[RPBE//rev-vdW-DF2] reaction MoO2(acac)2* → MoO(acac)2* + O* on Mo(321) precovered with 1.2 acac per nm², 1.67 nm² cell, acac: acetylacetonate (remark: the saddle has no imaginary mode on a rigid slab; the clean surface was searched harder than the layer; it binds differently on the clean surface; the top lies below the separated reactants or products): transition-state energy relative to that on the clean surface, both referenced to the gas phase = 0.44 eV
[rev-vdW-DF2] dissociation of adsorbed CH3CH2OH into adsorbed CH3CHOH and H on Rh(111) at an EtCp precoverage of 1.9 nm⁻², in-plane cell area 1.57 nm² (remark: this method missed its lab check on clean surfaces' barriers; it binds differently on the clean surface; the clean surface's cell may differ in width): transition-state energy relative to that on the clean surface, both referenced to the gas phase = 0.18 eV
[RPBE//rev-vdW-DF2] Ru(acac)2(CO)2* → Ru(CH3C(O)CHC(CH2)O)(acac)(CO)2* + H* (acac = acetylacetonate) on Ru(0001) with a preadsorbed NH layer of 3.8 per nm², 1.59 nm² cell, acac: acetylacetonate: transition-state energy relative to that on the clean surface, both referenced to the gas phase = 0.82 eV
[r2SCAN+rVV10//rev-vdW-DF2] elementary step Ir(acac)3* → Ir(acac)2* + acac* on Ir(211) with 5.5 CH3 nm⁻² preadsorbed, 1.82 nm² cell, acac: acetylacetonate (remark: the same calculation in rev-vdW-DF2 missed its lab check on clean surfaces' barriers; the clean surface's value is doubtful): transition-state energy relative to that on the clean surface, both referenced to the gas phase = 3.59 eV